DFT results

r²SCAN+U predicts that monoclinic AgCuPd2F8 (C2/m) has an electrons per atom (filled shells, F 2p) of 5.6 and a band centre from the Fermi level (filled shells, F 2p) of -4.77 eV.

DFT (r2SCAN) predicts that cubic Ho4IrIn (F-43m) has an electrons per atom (filled shells, In 5p) of 2.4 and a band centre from the Fermi level (filled shells, In 5p) of -2.19 eV.

r²SCAN+rVV10 predicts that cubic Cs3SbO3 (P213) has an electrons per atom (filled shells, Cs 5p) of 5.9, a band centre from the valence band top (filled shells, Cs 5p) of -7.80 eV, an electrons per atom (filled shells, Sb 5s) of 1.2, a band centre from the valence band top (filled shells, Sb 5s) of -6.13 eV, an electrons per atom (filled shells, Sb 5p) of 1.8 and a band centre from the valence band top (filled shells, Sb 5p) of -2.62 eV.

DFT (r2SCAN) gives orthorhombic Cu2InSn (Pmm2) an electrons per atom (filled shells, Cu 3d) of 9.7, a band centre from the Fermi level (filled shells, Cu 3d) of -3.66 eV, an electrons per atom (filled shells, In 5s) of 1.2, a band centre from the Fermi level (filled shells, In 5s) of -6.02 eV, an electrons per atom (filled shells, In 5p) of 2.3 and a band centre from the Fermi level (filled shells, In 5p) of -3.67 eV.

DFT (r2SCAN) gives Ba6Au5Sn (Immm) an electrons per atom (filled shells, Ba 5p) of 6.0, a band centre from the Fermi level (filled shells, Ba 5p) of -14.26 eV, an electrons per atom (filled shells, Au 5d) of 9.9, a band centre from the Fermi level (filled shells, Au 5d) of -4.44 eV, an electrons per atom (filled shells, Sn 5s) of 1.7 and a band centre from the Fermi level (filled shells, Sn 5s) of -6.69 eV.

DFT (r2SCAN) gives YUPt6 (P4/mmm) an electrons per atom (filled shells, Y 4d) of 2.1, a band centre from the Fermi level (filled shells, Y 4d) of -3.51 eV, an electrons per atom (filled shells, U 6d) of 3.0, a band centre from the Fermi level (filled shells, U 6d) of -4.12 eV, an electrons per atom (filled shells, U 5f) of 2.8 and a band centre from the Fermi level (filled shells, U 5f) of -1.50 eV.

DFT (r2SCAN) gives tetragonal SrRhPdSn2 (P4/nmm) an electrons per atom (filled shells, Rh 4d) of 8.5, a band centre from the Fermi level (filled shells, Rh 4d) of -2.38 eV, an electrons per atom (filled shells, Pd 4d) of 9.4, a band centre from the Fermi level (filled shells, Pd 4d) of -3.29 eV, an electrons per atom (filled shells, Sn 5s) of 1.5 and a band centre from the Fermi level (filled shells, Sn 5s) of -7.60 eV.

r²SCAN+rVV10 predicts that ThSb (Fm-3m) has an electrons per atom (filled shells, Th 6d) of 2.8, an electrons per atom (filled shells, Th 5f) of 0.5, a band centre from the Fermi level (filled shells, Th 5f) of -1.65 eV, an electrons per atom (filled shells, Sb 5s) of 1.4, a band centre from the Fermi level (filled shells, Sb 5s) of -9.72 eV and an electrons per atom (filled shells, Sb 5p) of 3.6.

DFT (r2SCAN) gives orthorhombic Pb2MgO5 (Cmcm) an electrons per atom (filled shells, Pb 6s) of 0.9, a band centre from the valence band top (filled shells, Pb 6s) of -6.65 eV, an electrons per atom (filled shells, Pb 6p) of 0.9, a band centre from the valence band top (filled shells, Pb 6p) of -2.99 eV, an electrons per atom (filled shells, O 2p) of 5.0 and a band centre from the valence band top (filled shells, O 2p) of -1.75 eV.

DFT (r2SCAN) gives tetragonal PdCuZnAl (P4mm) an electrons per atom (filled shells, Al 3p) of 2.6 and a band centre from the Fermi level (filled shells, Al 3p) of -4.30 eV.

DFT (r2SCAN) gives Sr3WN4 (Pmn21) an electrons per atom (filled shells, W 5d) of 3.5, a band centre from the valence band top (filled shells, W 5d) of -3.05 eV, an electrons per atom (filled shells, N 2p) of 4.5 and a band centre from the valence band top (filled shells, N 2p) of -1.69 eV.

r²SCAN+rVV10 predicts that C18H14Cl2CoN4 (Pc) has an electrons per atom (filled shells, Co 3d) of 7.3, a band centre from the valence band top (filled shells, Co 3d) of -2.10 eV, an electrons per atom (filled shells, C 2p) of 2.8, a band centre from the valence band top (filled shells, C 2p) of -5.33 eV, an electrons per atom (filled shells, N 2p) of 3.2 and a band centre from the valence band top (filled shells, N 2p) of -6.13 eV.